First-principles data

We ran PBE0-D3(BJ)/SMD//B3LYP-D4 on H3O⁺-assisted Si–N scission of Si(NHSiH3)(OSiH3)(OH)-NHSiH3 (SiON cluster model) by HF in water (3 additional explicit water molecules, 1 M preassociated etchant, associative pathway) (remark: this method missed its lab check; the change with temperature is unreliable; ωB97M-V's Si-N barriers are far below those from measured etch rates) and found that its per-bond log10 TST rate (rate in s⁻¹) for 1 M preassociated etchant at T = 80 °C is 6.2. When bis(ethylcyclopentadienyl)ruthenium adsorbed on a full inhibitor layer of 2,2,6,6-tetramethyl-3,5-heptanedione (enol) (bound by Hthd + NH2* → C11H19O2* + NH3; 1.7 per nm²) on amorphous Si3N4, surface groups: 4.3 NH2/nm² + 4.3 NH/nm² (in-plane cell area 1.16 nm²) is calculated with rev-vdW-DF2//r2SCAN+rVV10 (remark: not checked against measurements; one patch of a glass that a learned potential made; the slab has a lower form), the adsorption energy of the intact molecule, negative when bound is -0.73 eV. We ran PBEsol on HSE06 geometries on an oxygen-site vacancy adjacent to a silicon-on-aluminum substitution (VO–SiAl) in α-Al2O3 (charge 0, spin 1/2, about C1 symmetry, nucleus: Al with 5 O at 1.85 to 2.00 Å, 3.48 Å from the atom with the most spin) (remark: this charge is never the stable one; the isotropic part lacks core polarization) and found that its isotropic component of the aluminum-27 hyperfine interaction is 256 MHz and its axial hyperfine coupling constant b of ²⁷Al with A∥ = a + 2b is 13.6 MHz. We ran scalar-relativistic LDA on a two-atom system of uncharged Ga and Rb in free space (state: lowest found, energy reference: free atoms) (remark: not checked against measurements) and found that its pair potential V(r) at r = 2 Å is 3.004 eV, its pair potential V(r) at r = 2.2 Å is 1.240 eV, its pair potential V(r) at r = 2.4 Å is 0.318 eV, its pair potential V(r) at r = 2.6 Å is -0.129 eV and its pair potential V(r) at r = 2.8 Å is -0.456 eV. We ran r2SCAN ΔSCF on HSE06 geometries on a Si atom (bonded to 3 O at 1.63 to 1.65 Å and 1 Si at 2.47 Å; 1.4 Å from the defect's centre; 2.2 Å into the amorphous SiO2 from the Si/SiO2 interface at the channel's lower face) at an O vacancy (charge 0; 0.9 Å into the amorphous SiO2 from the Si/SiO2 interface at the channel's lower face) in a stack of HfO2/SiO2/Si(001) (remark: atoms' shifts narrowly missed their lab check; one small model of the interface; the frozen core made Si's shifts 12% too large in test molecules) and found that its XPS binding-energy shift of Si 2p from the same atom's defect-free value is -0.93 eV. When wz-AlN:Ca,Si with 16.7% Ca and 16.7% Si as percentages of all cation sites ((0001)-oriented film at -1% biaxial strain, single Al32Ca8Si8N48 special quasirandom structure, monodomain) is calculated with PBEsol (remark: not checked against measurements), the second-order elastic constant C11 is 305 GPa, the second-order elastic constant C12 is 135 GPa, the second-order elastic constant C13 is 102 GPa, the second-order elastic constant C33 is 293 GPa and the second-order elastic constant C44 is 81 GPa. We ran detailed balance with unit sticking on optB88-vdW//rev-vdW-DF2 on C2H2 adsorbed on the (111) facet of CoSi2 with Si as the terminating layer (remark: the same calculation in rev-vdW-DF2 missed its lab check on binding energies) and found that its log10(k_d/s⁻¹) for desorption at 200 °C is -7.3, its log10(k_d/s⁻¹) for desorption at 300 °C is -3.0 and its log10(k_d/s⁻¹) for desorption at 400 °C is 0.0. When a rhodium substitutional (RhTa) in Ta in Im-3m is calculated with RPBE (remark: the same calculation in PBEsol missed its lab check), the Ω_rel is -5.3 Å^3, the slope of the defect formation energy versus biaxial strain in the (110) plane (tensile positive) is 61 meV/% and the strain derivative of the defect formation energy under uniaxial tension along [100] is 15 meV/%. We ran r2SCAN molecular dynamics on the recoil ejection of SiF3 from the surface of Si0.5Ge0.5(100)-(2×1), with one H on each dimer atom, then modified (H replaced by F: 4.9 per nm²) (kick along the outward normal to the group SiF3 as a whole, which has 1 Si-Ge bond to the surface and whose Si lies 0.89 Å below the highest atom, 1.22 nm² cell at 0 K, one trajectory after a recoil of 4.057 eV) and found that its largest displacement of any substrate atom when the SiF3 fragment breaks free of the surface is 0.68 angstrom. When F on O's site in amorphous In-Ga-Zn oxide (In:Ga:Zn = 1:1:2) (mean over sites) is calculated with DD-PBE0 (remark: a learned potential made the glass; not checked against measurements; some of its traps are shallow in r2SCAN, and may ionise in a larger cell), the trap depth E_c − E_t (+/−) is -0.15 eV. We ran RPBE on r2SCAN geometries on Cr_Ag at the (111) CTB in Ag in Fm-3m (remark: not checked against measurements) and found that its segregation energy at the site closest to the fault plane (negative = bound) is 0.004 eV and its segregation energy at the lowest-energy site near the fault (negative = bound) is 0.002 eV. In experiments on MoSi2 (I4/mmm), a = 3.197 Å (tetragonal). When alpha-MoSi2 in I4/mmm is calculated with RPBE, the unit-cell parameter a is 3.231 angstrom and the lattice parameter c is 7.905 angstrom.